Calculated properties

clean InAs(110), reaction N (adatom) + As (top layer) → N (top layer) + As (adatom) (incorporation of an adatom), 1.57 nm² cell; r2SCAN+rVV10; avg. N-substrate bond distance (adatom): 1.92 angstrom
clean 2-layer Ge/Si(001)-2×1, neutral N atom on Si's site, surface cell area 2.36 nm²; r2SCAN+rVV10 (remark: includes a rearrangement of the surface; the dopant has lost some of that site's bonds); mean N–host bond distance at a third-layer site between the dimer rows: 1.87 angstrom
clean GaSb(110), reaction N (adatom) + Sb (top layer) → N (top layer) + Sb (adatom) (incorporation of an adatom), 1.58 nm² cell; r2SCAN+rVV10; avg. N-substrate bond distance (adatom): 1.96 angstrom
clean Si(001)-2×1, with its top layer of As, neutral N atom on Si's site, 2.36 nm² cell; r2SCAN+rVV10 (remark: includes a rearrangement of the surface; the dopant has lost some of that site's bonds); mean N–host bond distance at a third-layer site between the dimer rows: 1.84 angstrom